DFT results

r2SCAN+U ΔSCF run on gadolinium pyrosilicate (space group P21/c), site: Gd2 finished: Stokes shift of Ce(III) luminescence = 0.48 eV
PBEsol ΔSCF run on Sr2Si5N8 (space group Pmn21) finished: Stokes shift of Ce(III) luminescence = 0.35 eV
r2SCAN+U ΔSCF run on RbNa2Ba2H5Br2 (space group I4/mmm) finished: Stokes shift of Ce(III) luminescence = 0.61 eV
r2SCAN+U ΔSCF run on Ca2Gd4Al7Si3O23N (space group C2), site: Gd1 finished: Stokes shift of Ce(III) luminescence = 0.39 eV
PBEsol ΔSCF run on Cs2CaH2F2 (space group I4/mmm) finished: Stokes shift of Ce(III) luminescence = 0.24 eV